Computed values

At the hybrid DFT (HSE06) level, rhombohedral Pb3SnS4 in R-3m (+1.2% (0001) biaxial strain) shows a calculated smallest direct gap of 0.579 eV, a strain energy E_s of 2.009 meV atom⁻¹ and an average of the two in-plane principal stresses (tension taken as positive) of 1.017 GPa. At the HISS level, trigonal SrBi2S6 in P-31m shows a calculated smallest direct gap of 0.984 eV. According to hybrid DFT (HSE06), tetragonal MgLi2SiTe4 in I-42m has a calculated smallest direct gap of 2.287 eV. At the HSEsol level, tetragonal CsRb3Se2 in P-4m2 (constrained to the CsRb3S2 lattice) shows a calculated smallest direct gap of 2.837 eV.